[ωB97X-D3(BJ)] gas-phase reaction C6H5NH2 + Si(CH3)(OSiH3)3 → CH4 + Si(OSiH3)3(NHC6H5), second reactant: a molecular model of a methyl; surface modeled: a low-k organosilicate: H–N interatomic distance for the bond that reacts in the first reactant = 1.01 Å, MBO(H–N) for the reacting bond in the first reactant = 0.98, internuclear distance of the reacting Si–C bond in the second reactant = 1.84 Å, Mayer bond index for the Si-C bond that reacts in the second reactant = 1.22, partial atomic charge (Hirshfeld) on the reacting silicon of the second reactant = 0.57 e
[ωB97X-D3(BJ)] the gas-phase reaction NH3 + SiCl(OSiH3)3 → HCl + Si(NH2)(OSiH3)3, second reactant: a molecular model of a chloride; surface modeled: silica: H–N interatomic distance for the bond that reacts in the first reactant = 1.01 Å, MBO(H–N) for the reacting bond in the first reactant = 1.00, internuclear distance of the reacting Si–Cl bond in the second reactant = 2.06 Å, Mayer bond index for the Si-Cl bond that reacts in the second reactant = 1.12, partial atomic charge (Hirshfeld) on the reacting silicon of the second reactant = 0.57 e
[ωB97X-D3(BJ)] gas-phase reaction Mo(CO)5 + SiH3NHSiH3 → MoH(N(SiH3)2)(CO)5, second reactant: a molecular model of an imide bridge; surface modeled: silicon nitride (remark: the product's new H bridges the metal and a ligand's carbon): H–N distance in the product (broken bond) = 2.63 Å, residual H···N Mayer bond order in the product after cleavage of that bond = 0.05, interatomic distance R(Mo-H) of the newly created bond in the product = 1.78 Å, Mayer's bond order for the new molybdenum-hydrogen bond in the reaction product = 0.53, interatomic distance R(Mo-N) of the newly created bond in the product = 2.15 Å, Mayer's bond order for the new molybdenum-nitrogen bond in the reaction product = 0.62
[ωB97X-D3(BJ)] the transition state of the gas-phase protolysis SiH3N(CH3)2 + CH3OH → SiH3OCH3 + HN(CH3)2, singlet path: H···N separation in the nascent bond = 1.25 Å, H–N Mayer bond order (forming bond) = 0.49
[ωB97X-D3(BJ)] transition state of the gas-phase protolysis Si(CH3)3(N(CH3)2) + CH3OH → Si(CH3)3(OCH3) + HN(CH3)2, on the singlet surface: H···N separation in the nascent bond = 1.16 Å, H–N Mayer bond order (forming bond) = 0.60
[ωB97X-D3(BJ)] formation of CrO(NH2)(OH)Cl2 from CrO2Cl2 and NH3 via gas-phase addition (remark: a species has a lower, rearranged form): H–N distance in the product (broken bond) = 3.76 Å, residual H···N Mayer bond order in the product after cleavage of that bond = 0.00, interatomic distance R(Cr-N) of the newly created bond in the product = 1.78 Å, Mayer's bond order for the new chromium-nitrogen bond in the reaction product = 1.43, interatomic distance R(H-O) of the newly created bond in the product = 0.97 Å, Mayer's bond order for the new hydrogen-oxygen bond in the reaction product = 0.92
[ωB97X-D3(BJ)] product complex of the gas-phase silylation Hf(N(CH3)2)4 + SiH4 → Hf(N(CH3)2)3(SiH3) + HN(CH3)2, S = 0: distance between the H and N atoms that become bonded in the reaction = 1.02 Å, H-N Mayer bond order (bond formed by the reaction) = 0.94
[ωB97X-D3(BJ)] transition state of the gas-phase silylation Hf(N(CH3)2)4 + SiH4 → Hf(N(CH3)2)3(SiH3) + HN(CH3)2, on the singlet surface: H···N separation in the nascent bond = 1.36 Å, H–N Mayer bond order (forming bond) = 0.31
[ωB97X-D3(BJ)] formation of RuO2(NH2O)(OH) from RuO4 and NH3 via gas-phase addition: H–N distance in the product (broken bond) = 3.66 Å, residual H···N Mayer bond order in the product after cleavage of that bond = 0.00, interatomic distance R(H-O) of the newly created bond in the product = 0.97 Å, Mayer's bond order for the new hydrogen-oxygen bond in the reaction product = 0.95, interatomic distance R(N-O) of the newly created bond in the product = 1.41 Å, Mayer's bond order for the new nitrogen-oxygen bond in the reaction product = 0.97
[ωB97X-D3(BJ)] gas-phase reaction C6H5NH2 + cyclo[NHSiH2NHSiH2] → C6H5NHSiH2NHSiH2NH2, second reactant: a molecular model of a silazane ring of two Si; surface modeled: silicon nitride: H–N interatomic distance for the bond that reacts in the first reactant = 1.01 Å, MBO(H–N) for the reacting bond in the first reactant = 0.98
[ωB97X-D3(BJ)] the product complex of the gas-phase reaction Si(CH3)2(N(CH3)2)2 + Si(OH)(NH2)3 → Si(CH3)2(N(CH3)2)(OSi(NH2)3) + HN(CH3)2, singlet; second reactant: a molecular model of a silanol on nitride; surface modeled: silicon nitride: distance between the H and N atoms that become bonded in the reaction = 1.02 Å, H-N Mayer bond order (bond formed by the reaction) = 0.94
[ωB97X-D3(BJ)] gas-phase reaction Ti(N(CH3)2)4 + cyclo[NHSiH2NHSiH2] → Ti(cyclo[NSiH2NHSiH2])(N(CH3)2)3 + HN(CH3)2, second reactant: a molecular model of a silazane ring of two Si; surface modeled: silicon nitride (remark: a structure keeps a stray imaginary mode): internuclear distance of the reacting H–N bond in the second reactant = 1.00 Å, Mayer bond index for the H-N bond that reacts in the second reactant = 0.96
[ωB97X-D3(BJ)] gas-phase reaction CH3C(O)OH + Si(NH2)4 → NH3 + Si(NH2)3(OC(O)(CH3)), second reactant: a molecular model of an amino group; surface modeled: silicon nitride: H-N bond length in the first product (bond formed by the reaction) = 1.01 Å, Mayer bond order (MBO) of the newly formed H–N bond in the first product = 1.00, r_Si–O (new bond in product 2) = 1.70 Å, Mayer bond order between the newly bonded Si and O atoms in the second product = 1.00, Hirshfeld atomic charge of Si in the second reaction product = 0.50 e
[ωB97X-D3(BJ)] the reactant complex of the gas-phase addition MoOF4 + N2H4 → Mo(NH2NH)(OH)F4, singlet: H–N distance (bond broken in the reaction) = 1.02 Å, bond order (Mayer) of the H–N bond broken on going from reactants to products = 0.98, distance between the Mo and N atoms that become bonded in the reaction = 2.24 Å, Mo-N Mayer bond order (bond formed by the reaction) = 0.63, distance between the H and O atoms that become bonded in the reaction = 2.47 Å, H-O Mayer bond order (bond formed by the reaction) = 0.00
[ωB97X-D3(BJ)] reactant complex of the gas-phase protolysis Si(CH3)3(N(CH3)2) + HCOOH → Si(CH3)3(OCHO) + HN(CH3)2, S = 0: distance between the H and N atoms that become bonded in the reaction = 1.66 Å, H-N Mayer bond order (bond formed by the reaction) = 0.15
[ωB97X-D3(BJ)] transition state of the gas-phase reaction Si(CH3)3(N(CH3)2) + SiH3NHSiH3 → Si(CH3)3(N(SiH3)2) + HN(CH3)2, singlet path; second reactant: a molecular model of an imide bridge; surface modeled: silicon nitride: H···N separation in the nascent bond = 1.03 Å, H–N Mayer bond order (forming bond) = 0.87